DFT results

Compound & Symmetry & Case & Method & Remark & net spin magnetic moment per cell [Bohr magnetons] & max. atomic spin moment m$_{s}$ [Bohr magnetons] & Maximum absolute m$_{orb}$ over all atomic sites [Bohr magnetons] \\
\hline
UBa$_{2}$Na$_{2}$O$_{2}$S$_{4}$ & P$\bar{1}$ & point defect Cd$_{\mathrm{Na}}$, 25% Cd substitution & PBEsol+SOC & doubtful: the moment doesn't fit the electron count, so bands are partly filled on this k-mesh & 0.668 & 0.446 & 0.581 \\